## Si [Fd-3m], ordered alloy with Sb on 1 of 16 Si sites, neutral Si15Sb cell of symmetry F-43m, in tension along [111], other stresses relaxed
DFT-r2SCAN results
true stress in tension at 1% strain: 1.41 GPa
true stress in tension at 2.5% strain: 3.55 GPa
true stress in tension at 5% strain: 7.14 GPa
true stress in tension at 7.5% strain: 10.8 GPa
true stress in tension at 10% strain: 13.9 GPa
true stress in tension at 12.5% strain: 15.8 GPa